reaction Ru(acac)* + O* → Ru(CH3C(O)CHC(CH2)O)* + OH* on Ru(0001), acac: acetylacetonate / harmonic transition-state theory on RPBE//rev-vdW-DF2 / log10 of the forward rate constant in s⁻¹ (200 °C, per site at unit coverages) -2.4 / log10 of the forward rate constant in s⁻¹ (300 °C, per site at unit coverages) 0.1 / log10 of the forward rate constant in s⁻¹ (400 °C, per site at unit coverages) 1.9 / log10 of the backward rate constant in s⁻¹ (300 °C, per site at unit coverages) 7.3
the reaction CH3O* → HCHO* + H* on Mo(111) / harmonic transition-state theory on rev-vdW-DF2 (remark: this method missed its lab check on barriers) / log10 of the forward rate constant in s⁻¹ (200 °C) 7.1 / log10 of the forward rate constant in s⁻¹ (300 °C) 7.9 / log10 of the forward rate constant in s⁻¹ (400 °C) 8.6 / log10 of the backward rate constant in s⁻¹ (300 °C, per site at unit coverages) 6.0